low-pressure magnesium boron nitride
functional: PET-OMat-S (machine-learned potential)
bulk modulus: 100 GPa

Al2NP (Cm)
functional: PET-OMat-S (machine-learned potential)
bulk modulus: 119 GPa